Tl2AgCaCl5 [Cmc2_1, No. 36] was studied in r2SCAN+rVV10, where its Tl 6s orbital occupancy per atom equals 1.9, its centroid of the occupied Tl 6s PDOS (E_VBM = 0) equals -3.26 eV, its Tl 6p orbital occupancy per atom equals 0.8, its Ag 4d orbital occupancy per atom equals 9.9, its centroid of the occupied Ag 4d PDOS (E_VBM = 0) equals -1.72 eV and its Cl 3p orbital occupancy per atom equals 5.6.

Within r2SCAN+U, AgCoPO4 [I-4, No. 82] is found to have an Ag 4d orbital occupancy per atom of 9.9, a centroid of the occupied Ag 4d PDOS (E_VBM = 0) of -1.49 eV, a Co 3d orbital occupancy per atom of 7.2, a centroid of the occupied Co 3d PDOS (E_VBM = 0) of -2.91 eV, a P 3p orbital occupancy per atom of 1.1 and a centroid of the occupied P 3p PDOS (E_VBM = 0) of -6.39 eV.

Within r2SCAN meta-GGA, Ba2Pd3In6 [P-62m] is found to have an In 5p orbital occupancy per atom of 2.1 and a mean energy of the filled indium 5p states measured from the Fermi level of -2.68 eV.

Within r2SCAN meta-GGA, TiTa6C3S6 [C2/m, No. 12] is found to have a Ti 3d orbital occupancy per atom of 2.8, a mean energy of the filled titanium 3d states measured from the Fermi level of -2.39 eV, a Ta 5d orbital occupancy per atom of 3.8, a C 2p orbital occupancy per atom of 3.4, a mean energy of the filled carbon 2p states measured from the Fermi level of -5.24 eV and a S 3p orbital occupancy per atom of 4.5.

Within r2SCAN+U, EuNiF5 [C2/c, No. 15] is found to have a Eu 5d orbital occupancy per atom of 0.9, a centroid of the occupied Eu 5d PDOS (E_VBM = 0) of -3.71 eV, a Eu 4f orbital occupancy per atom of 6.1, a centroid of the occupied Eu 4f PDOS (E_VBM = 0) of -0.74 eV, a Ni 3d orbital occupancy per atom of 8.1 and a centroid of the occupied Ni 3d PDOS (E_VBM = 0) of -1.87 eV.

Within r2SCAN meta-GGA, Ti5Ga3S [P6_3/mcm, No. 193] is found to have a Ti 3d orbital occupancy per atom of 2.9, a mean energy of the filled titanium 3d states measured from the Fermi level of -1.64 eV, a Ga 4s orbital occupancy per atom of 1.2, a mean energy of the filled gallium 4s states measured from the Fermi level of -6.54 eV, a Ga 4p orbital occupancy per atom of 2.6 and a mean energy of the filled gallium 4p states measured from the Fermi level of -2.24 eV.

Gd3GaN [Pm-3m, No. 221] was studied in r2SCAN meta-GGA, where its Ga 4p orbital occupancy per atom equals 2.5, its mean energy of the filled gallium 4p states measured from the Fermi level equals -1.53 eV, its N 2p orbital occupancy per atom equals 4.0 and its mean energy of the filled nitrogen 2p states measured from the Fermi level equals -3.83 eV.

InGa6 [P4/nbm, No. 125] was studied in r2SCAN meta-GGA, where its In 5s orbital occupancy per atom equals 1.3, its mean energy of the filled indium 5s states measured from the Fermi level equals -3.90 eV, its In 5p orbital occupancy per atom equals 1.3, its mean energy of the filled indium 5p states measured from the Fermi level equals -4.26 eV, its Ga 4s orbital occupancy per atom equals 1.1 and its mean energy of the filled gallium 4s states measured from the Fermi level equals -5.73 eV.

BaRh3 [R-3m, No. 166] was studied in r2SCAN meta-GGA, where its Ba 5p orbital occupancy per atom equals 5.9, its mean energy of the filled barium 5p states measured from the Fermi level equals -12.65 eV, its Rh 4d orbital occupancy per atom equals 8.4 and its mean energy of the filled rhodium 4d states measured from the Fermi level equals -2.10 eV.

Within r2SCAN meta-GGA, BaLa(BO3)2 [C2/c] is found to have a Ba 5p orbital occupancy per atom of 5.9, a mean energy of the filled barium 5p states measured from the Fermi level of -10.29 eV, a La 5d orbital occupancy per atom of 1.1, a mean energy of the filled lanthanum 5d states measured from the Fermi level of -3.01 eV, a La 4f orbital occupancy per atom of 0.2 and a mean energy of the filled lanthanum 4f states measured from the Fermi level of -1.92 eV.

Within r2SCAN+U, Ca3Cu2Ni(PO4)4 [P2_1, No. 4] is found to have an O 2p orbital occupancy per atom of 5.1 and a centroid of the occupied O 2p PDOS (E_VBM = 0) of -3.01 eV.

C10H6O4N4 [Fmmm, No. 69] was studied in r2SCAN+rVV10, where its N 2p orbital occupancy per atom equals 3.3 and its centroid of the occupied N 2p PDOS (E_VBM = 0) equals -6.32 eV.

CrPd12Ag3 [P4/mmm, No. 123] was studied in r2SCAN meta-GGA, where its Cr 3d orbital occupancy per atom equals 4.8, its mean energy of the filled chromium 3d states measured from the Fermi level equals -1.79 eV, its Pd 4d orbital occupancy per atom equals 9.3, its mean energy of the filled palladium 4d states measured from the Fermi level equals -2.40 eV, its Ag 4d orbital occupancy per atom equals 9.8 and its mean energy of the filled silver 4d states measured from the Fermi level equals -4.23 eV.

Within r2SCAN meta-GGA, CaSn(SO4)2 [P-3m1, No. 164] is found to have a Sn 5s orbital occupancy per atom of 1.9, a centroid of the occupied Sn 5s PDOS (E_VBM = 0) of -3.25 eV, a Sn 5p orbital occupancy per atom of 0.8, a centroid of the occupied Sn 5p PDOS (E_VBM = 0) of -5.47 eV, a S 3p orbital occupancy per atom of 1.2 and a centroid of the occupied S 3p PDOS (E_VBM = 0) of -6.64 eV.

Within r2SCAN+rVV10, RbIn2TaCl8 [P2/m, No. 10] is found to have a Rb 4p orbital occupancy per atom of 6.0, a centroid of the occupied Rb 4p PDOS (E_VBM = 0) of -10.48 eV, an In 5s orbital occupancy per atom of 1.9, a centroid of the occupied In 5s PDOS (E_VBM = 0) of -2.36 eV, an In 5p orbital occupancy per atom of 0.8 and a Ta 5d orbital occupancy per atom of 3.3.

Within r2SCAN+rVV10, CsGdMgS3 [Cmcm, No. 63] is found to have a Cs 5p orbital occupancy per atom of 6.0, a centroid of the occupied Cs 5p PDOS (E_VBM = 0) of -7.35 eV, a Gd 5d orbital occupancy per atom of 1.8, a Gd 4f orbital occupancy per atom of 7.1, a centroid of the occupied Gd 4f PDOS (E_VBM = 0) of -3.73 eV and a S 3p orbital occupancy per atom of 5.1.

Within r2SCAN meta-GGA, RbTaMoO6 [Imma, No. 74] is found to have an O 2p orbital occupancy per atom of 4.9 and a centroid of the occupied O 2p PDOS (E_VBM = 0) of -2.15 eV.

Within r2SCAN meta-GGA, Sr3In2(PO4)4 [P2_1/c, No. 14] is found to have an In 5s orbital occupancy per atom of 0.5, a centroid of the occupied In 5s PDOS (E_VBM = 0) of -6.16 eV, an In 5p orbital occupancy per atom of 0.7, a centroid of the occupied In 5p PDOS (E_VBM = 0) of -4.55 eV, a P 3p orbital occupancy per atom of 1.0 and a centroid of the occupied P 3p PDOS (E_VBM = 0) of -4.64 eV.

Within r2SCAN+rVV10, CH5Br3SZn [P1, No. 1] is found to have a Zn 3d orbital occupancy per atom of 10, a centroid of the occupied Zn 3d PDOS (E_VBM = 0) of -5.59 eV, a C 2p orbital occupancy per atom of 3.4, a H 1s orbital occupancy per atom of 0.7, a centroid of the occupied H 1s PDOS (E_VBM = 0) of -6.34 eV and a S 3p orbital occupancy per atom of 3.9.

Within r2SCAN+rVV10, K3LiTe2 [Ibam, No. 72] is found to have a K 3p orbital occupancy per atom of 6.0, a centroid of the occupied K 3p PDOS (E_VBM = 0) of -13.75 eV, a Te 5s orbital occupancy per atom of 1.8, a centroid of the occupied Te 5s PDOS (E_VBM = 0) of -9.10 eV, a Te 5p orbital occupancy per atom of 5.4 and a centroid of the occupied Te 5p PDOS (E_VBM = 0) of -0.66 eV.

Within r2SCAN meta-GGA, Y6In2ON [Fm-3m, No. 225] is found to have an O 2p orbital occupancy per atom of 4.9, a mean energy of the filled oxygen 2p states measured from the Fermi level of -6.43 eV, a N 2p orbital occupancy per atom of 4.1 and a mean energy of the filled nitrogen 2p states measured from the Fermi level of -4.28 eV.

Sc3NiGa3Sn2 [P-62m, No. 189] was studied in r2SCAN meta-GGA, where its Ga 4p orbital occupancy per atom equals 2.4, its mean energy of the filled gallium 4p states measured from the Fermi level equals -3.82 eV, its Sn 5s orbital occupancy per atom equals 1.3, its mean energy of the filled tin 5s states measured from the Fermi level equals -8.10 eV, its Sn 5p orbital occupancy per atom equals 3.1 and its mean energy of the filled tin 5p states measured from the Fermi level equals -3.08 eV.

Sr3La3Ge4 [Amm2] was studied in r2SCAN meta-GGA, where its La 5d orbital occupancy per atom equals 2.2, its mean energy of the filled lanthanum 5d states measured from the Fermi level equals -1.33 eV, its La 4f orbital occupancy per atom equals 0.1, its mean energy of the filled lanthanum 4f states measured from the Fermi level equals -0.94 eV, its Ge 4s orbital occupancy per atom equals 1.5 and its mean energy of the filled germanium 4s states measured from the Fermi level equals -7.76 eV.

CH4Co2O7P2 [C2/c, No. 15] was studied in r2SCAN+rVV10, where its Co 3d orbital occupancy per atom equals 7.2, its centroid of the occupied Co 3d PDOS (E_VBM = 0) equals -2.17 eV, its H 1s orbital occupancy per atom equals 0.5, its centroid of the occupied H 1s PDOS (E_VBM = 0) equals -7.51 eV, its C 2p orbital occupancy per atom equals 3.6 and its centroid of the occupied C 2p PDOS (E_VBM = 0) equals -6.11 eV.

Within r2SCAN meta-GGA, La2Cu5Al12 [R-3m, No. 166] is found to have a La 5d orbital occupancy per atom of 2.5, a mean energy of the filled lanthanum 5d states measured from the Fermi level of -2.72 eV, a La 4f orbital occupancy per atom of 0.2, a mean energy of the filled lanthanum 4f states measured from the Fermi level of -1.28 eV, a Cu 3d orbital occupancy per atom of 9.7 and a mean energy of the filled copper 3d states measured from the Fermi level of -3.96 eV.

MgNbMoO6 [P42nm] was studied in r2SCAN+U, where its Nb 4d orbital occupancy per atom equals 2.5, its centroid of the occupied Nb 4d PDOS (E_VBM = 0) equals -4.84 eV, its Mo 4d orbital occupancy per atom equals 3.4, its centroid of the occupied Mo 4d PDOS (E_VBM = 0) equals -4.49 eV, its O 2p orbital occupancy per atom equals 4.9 and its centroid of the occupied O 2p PDOS (E_VBM = 0) equals -3.48 eV.

Within r2SCAN meta-GGA, La3WO6(BO3) [P6_3, No. 173] is found to have a B 2p orbital occupancy per atom of 1.0, a centroid of the occupied B 2p PDOS (E_VBM = 0) of -3.93 eV, an O 2p orbital occupancy per atom of 4.8 and a centroid of the occupied O 2p PDOS (E_VBM = 0) of -1.96 eV.

Within r2SCAN meta-GGA, LaNi4ZnGa2 [R-3m, No. 166] is found to have a Zn 3d orbital occupancy per atom of 9.9, a mean energy of the filled zinc 3d states measured from the Fermi level of -7.64 eV, a Ga 4s orbital occupancy per atom of 1.3, a mean energy of the filled gallium 4s states measured from the Fermi level of -7.25 eV, a Ga 4p orbital occupancy per atom of 2.7 and a mean energy of the filled gallium 4p states measured from the Fermi level of -3.50 eV.

Within r2SCAN meta-GGA, Ba2Pd4SnAs3 [P-4m2] is found to have a Sn 5p orbital occupancy per atom of 2.7, a mean energy of the filled tin 5p states measured from the Fermi level of -2.95 eV, an As 4s orbital occupancy per atom of 1.7, a mean energy of the filled arsenic 4s states measured from the Fermi level of -11.06 eV, an As 4p orbital occupancy per atom of 3.9 and a mean energy of the filled arsenic 4p states measured from the Fermi level of -3.22 eV.

C12H12IN3O [P-1, No. 2] was studied in r2SCAN+rVV10, where its N 2p orbital occupancy per atom equals 3.5, its centroid of the occupied N 2p PDOS (E_VBM = 0) equals -5.43 eV, its I 5p orbital occupancy per atom equals 4.9 and its centroid of the occupied I 5p PDOS (E_VBM = 0) equals -2.18 eV.

KNi4(PO4)3 [Pnnm, No. 58] was studied in r2SCAN+U, where its O 2p orbital occupancy per atom equals 5.1 and its centroid of the occupied O 2p PDOS (E_VBM = 0) equals -3.63 eV.

BiCoPaO5 [C2/c, No. 15] was studied in r2SCAN+U, where its Bi 6s orbital occupancy per atom equals 1.8, its centroid of the occupied Bi 6s PDOS (E_VBM = 0) equals -8.84 eV, its Bi 6p orbital occupancy per atom equals 1.2, its centroid of the occupied Bi 6p PDOS (E_VBM = 0) equals -3.95 eV, its Co 3d orbital occupancy per atom equals 7.2 and its centroid of the occupied Co 3d PDOS (E_VBM = 0) equals -2.55 eV.